Simulation summary

## Ga4Te2SeS (space group P3m1)
PBEsol+D3(BJ) results
remark: doubtful: it includes the strain energy of another functional's geometry
alloy formation enthalpy from the P6̄m2 parent compounds Ga₂TeSe and Ga₂TeS: 1.287 meV atom⁻¹